Calculated properties

formula & case & functional & remark & log10 of the binding constant at 25 °C \\
\hline
CH4N2S binding to [Zn(H2O)6]²⁺ in water (giving [Zn(CH4N2S)(H2O)5]²⁺ + H2O) & ligand, in any protonation state: thiourea & ωB97M-V/SMD//B3LYP-D4 with 12 explicit outer waters plus a DLPNO-CCSD(T) correction found without them & the same calculation in ωB97M-V/SMD missed its lab check; the method's mean absolute error on like measurements is 2.3 log units; a structure keeps a stray imaginary mode & -1.3 \\